compound	case	functional	remark	result
H2O2 on NH-terminated TiN(111), with 1 ML NH in the next-layer N sites	non-dissociative adsorption, θ = 1.08 nm⁻²	vdW-DF2	not checked against measurements; an idealized termination; at best metastable, as a reacted form is lower in r2SCAN+rVV10	ΔE_ads (negative means binding) -0.34 eV
CO2 on wurtzite-type ZnO(10-10) bearing 3.0 singly coordinated OH, 3.0 bridging OH and 3.0 molecular H2O per nm²	non-dissociative adsorption, θ = 0.75 nm⁻²	r²SCAN+rVV10	not checked against measurements; at best metastable, as a reacted form is lower in r2SCAN+rVV10	ΔE_ads (negative means binding) -0.39 eV
AlMe2Cl adsorbed on fluorinated bixbyite In2O3(111), with 3.4 bridging F per nm²	non-dissociative adsorption, θ = 0.56 nm⁻²	RPA@PBEsol//r²SCAN+rVV10	not checked against measurements; counts from the monomer, though the vapour can be largely dimers; at best metastable, as a reacted form is lower in r2SCAN+rVV10	ΔE_ads (negative means binding) -2.07 eV
hydroxylated bixbyite Y2O3(111) (3.1 bridging OH per nm²) with adsorbed CHF3	non-dissociative adsorption, θ = 0.52 nm⁻²	rev-vdW-DF2//r²SCAN+rVV10	not checked against measurements	ΔE_ads (negative means binding) -0.46 eV
SiBr4 adsorbed on Si(100)-(2×1), with one Cl on each dimer atom	coverage 0.85 per nm², intact	RPBE-D3//r²SCAN+rVV10	not checked against measurements	ΔE_ads (negative means binding) -0.31 eV
Ta(NtBu)(NEt2)3 adsorbed on hydroxylated monoclinic ZrO2(-111), with 4.5 bridging OH per nm²	non-dissociative adsorption, θ = 0.56 nm⁻²	rev-vdW-DF2//r²SCAN+rVV10	not checked against measurements	ΔE_ads (negative means binding) -1.17 eV
BHF2 on Mo(111)	-	r²SCAN+rVV10//rev-vdW-DF2	the same calculation in rev-vdW-DF2 missed its lab check	binding energy to the surface (negative if bound) -1.45 eV; formation energy taking HF(g), BH3(g) and H2(g) as reference states -4.46 eV
Hacac adsorbed on Si-terminated PtSi(011) (axes b < a < c)	Hacac: acetylacetone (enol)	optB88-vdW//rev-vdW-DF2	the same calculation in rev-vdW-DF2 missed its lab check	binding energy to the surface (negative if bound) -2.07 eV; formation energy taking CH4(g), H2O(g) and H2(g) as reference states 3.16 eV
aniline adsorbed on bare monoclinic HfO2(-111)	non-dissociative adsorption, θ = 0.76 nm⁻²	HSE06-D3//r²SCAN+rVV10	-	ΔE_ads (negative means binding) -1.90 eV
adsorbed SiH3Br on Si-terminated Mo5Si3(110)	-	rev-vdW-DF2	this method missed its lab check	binding energy to the surface (negative if bound) -1.35 eV; formation energy taking SiH4(g), HBr(g) and H2(g) as reference states -2.08 eV
B2H6 adsorbed on hydroxylated anatase TiO2(001), with 4.7 terminal OH per nm²	coverage 0.78 per nm², intact	RPBE-D3//r²SCAN+rVV10	not checked against measurements; the real surface's reconstruction is left out	ΔE_ads (negative means binding) -0.35 eV
SiMe3(NMe2) adsorbed on bare α-Al2O3(0001)	non-dissociative adsorption, θ = 0.73 nm⁻²	HSE06-D3//r²SCAN+rVV10	not checked against measurements	ΔE_ads (negative means binding) -2.55 eV
adsorbed SiCl2 on Si-terminated Mo3Si(110)	-	rev-vdW-DF2	this method missed its lab check	binding energy to the surface (negative if bound) -2.38 eV; formation energy taking HCl(g), SiH4(g) and H2(g) as reference states -2.58 eV
Ti(CH3)2Cp2 adsorbed on Si-terminated C49-TiSi2(021) (axes a < c < b)	-	r²SCAN+rVV10//rev-vdW-DF2	the same calculation in rev-vdW-DF2 missed its lab check	binding energy to the surface (negative if bound) -1.41 eV; formation energy relative to Ti(s), CH4(g) and H2(g) 11.33 eV
HNEt2 adsorbed on bare NiAl(110)	non-dissociative adsorption, θ = 1.08 nm⁻²	vdW-DF2	the same calculation in r2SCAN+rVV10 missed its lab check	ΔE_ads (negative means binding) -0.81 eV
GeF4 adsorbed on α-cristobalite SiO2(101) with 4.9 single silanols per nm²	coverage 0.61 per nm², intact	ωB97M-V//r²SCAN+rVV10	the same calculation in r2SCAN+rVV10 missed its lab check; at best metastable, as a reacted form is lower in r2SCAN+rVV10	ΔE_ads (negative means binding) -0.57 eV